Compound & Symmetry & Method & Result \\
\hline
Pd$_{6}$FeMg & P4/mmm & PBEsol & a-axis length 3.866 Å; cell length c 7.709 Å; crystal density 10.36 g/cm^3; mean NN distance 2.696 Å; minimum first-shell distance around Pd 2.683 Å; maximum distance from Pd to its first-shell neighbors 2.777 Å \\
In$_{3}$Au$_{3}$Pd$_{2}$ & P-62m & MACE-MPA-0 (machine-learned potential) & ΔH$_{f}$ -0.31 eV/atom \\
Ta$_{2}$VAlO$_{8}$ & I-4 & HSE06 & theoretical band gap 3.09 eV \\
In$_{6}$AlAs$_{6}$Bi & R3m & SOGGA & ΔH$_{f}$ -0.09 eV/atom \\